crystal, case, theory, remark, bond dissociation energy at 0 K [eV]
"the gas-phase dissociation 1,3-C4H6 → CH2CHCHCH + H", "parent molecule: 1,3-butadiene", r²SCAN-D4//ωB97X-D3(BJ), not checked against measurements, 4.54